Computed values

Pd5InAs [P4/mmm], +1% isotropic strain within the (001) plane by AM05 -> density of states within about 0.2 eV of the Fermi level 0.195 states/eV per atom
HfVNb2N4 [P2/m], +0.8% isotropic strain within the (100) plane by r2SCAN -> density of states within about 0.2 eV of the Fermi level 0.580 states/eV per atom, energy relative to the unstrained cell 1.724 meV/atom, mean in-plane stress, positive in tension 3.536 GPa